Simulation summary

When the (100) surface of Zr4NiGe (I422) (13.0 Å film) is calculated with MS1, the theoretical energy band gap is 0.00 eV.

We ran r²SCAN0 on monoclinic Br4CaSn (C2/m, monoclinic) and found that its theoretical largest energy gap near the Fermi level is 4.207 eV and its theoretical energy of the lowest unoccupied state relative to the highest occupied state is 4.207 eV.